Calculated properties

We ran GLLB-SC on SrPH [R3m] and found that its hole mass (harmonic mean over directions) is 0.422 m_e.
When Ti$_{5}$NbN$_{6}$ [P$\bar{3}$m1, #164] is calculated with GFN1-xTB (tight binding), the volume is 8.5 Å³/atom.
When In$_{2}$Al$_{5}$P$_{3}$Bi$_{4}$ [R3m, #160] is calculated with r2SCAN meta-GGA, the volume is 28.4 Å³/atom.
We ran SevenNet-l3i5 (machine-learned potential) on AgBSe$_{2}$ [I$\bar{4}$2d, #122] (remark: doubtful: the cell is unstable against strain in DFT) and found that its shear modulus (Hill average) is 19.30 GPa, its Young's modulus (Hill average) is 52.62 GPa, its elastic constant C11 is 97.61 GPa, its elastic constant C12 is 60.32 GPa, its elastic constant C13 is 51.49 GPa and its elastic constant C33 is 69.98 GPa.
We ran PET-OMat-S (machine-learned potential) on ordered AlP$_{0.75}$As$_{0.25}$ [I$\bar{4}$2m, #121] (-1.2% strain applied along the [001] axis) and found that its volume is 21.4 Å³/atom.
We ran HSE06 hybrid DFT on MoNbRuCu [P2/m, #10] and found that its lowest optical phonon at the zone centre (negative if imaginary) is 83.92 cm⁻¹.
When TlSbS$_{3}$ [Cmc2$_{1}$, #36] is calculated with optB86b-vdW, the volume is 24.3 Å³/atom.
We ran r2SCAN+rVV10 on In2SnPb [I-4m2] (-2% uniaxial strain along [010]) (remark: doubtful) and found that its mean Fermi velocity is 10.17 10⁵ m/s.